Formula; Space group; Functional; Calculated minimum direct band gap [eV]
barium orthostannate; Pbam; DFT (r2SCAN); 3.058
CdGaAsS; R3m; HSE12; 1.703